First-principles data

HfCo$_{6}$Zn$_{5}$ (space group Cmmm) by DFT (PBEsol) => elastic Debye temperature θ$_{D}$ 410.6 K
KAgF6 (space group R-3m) by DFT (PBEsol) => elastic Debye temperature θ$_{D}$ 185.0 K
Nb$_{4}$Co$_{4}$SiGe$_{3}$ (space group P-43m) by HSE06 hybrid DFT => elastic Debye temperature θ$_{D}$ 517.6 K
CoTeO$_{3}$ (space group Pnma) by r2SCAN meta-GGA (remark: not the ground state) => elastic Debye temperature θ$_{D}$ 414.8 K
Co$_{4}$Pd$_{3}$Pt$_{3}$Ni$_{2}$ (space group P1) by SevenNet-l3i5 (machine-learned potential) => elastic Debye temperature θ$_{D}$ 314.5 K
Pb$_{8}$Se$_{3}$S$_{3}$ (space group C2/m) by SevenNet-l3i5 (machine-learned potential) => elastic Debye temperature θ$_{D}$ 108.5 K
YTaN2O (space group Pmc21) by r2SCAN meta-GGA => elastic Debye temperature θ$_{D}$ 429.6 K
MgTaOs$_{2}$ (space group P4/mmm) by HSE06 hybrid DFT => elastic Debye temperature θ$_{D}$ 350.8 K
Co$_{3}$IrAl$_{4}$ (space group Pmmm) by r2SCAN meta-GGA => elastic Debye temperature θ$_{D}$ 580.3 K
La$_{2}$Pd$_{2}$Cu (space group Immm) by DFT (PBEsol) => elastic Debye temperature θ$_{D}$ 186.7 K
MgAg$_{2}$TeSe$_{4}$ (space group Imma) by DFT (PBEsol) => elastic Debye temperature θ$_{D}$ 231.9 K
Cs2AuMnBr6 (space group I4/mmm) by DFT (PBEsol) => elastic Debye temperature θ$_{D}$ 126.7 K